DFT results

Within r²SCAN, hexagonal ScRu3B2 (space group P6/mmm) (on the lattice of LuRu3B2) is found to have a resistivity times mean free path, ρλ (along c) of 8.508 10⁻¹⁶ Ω m².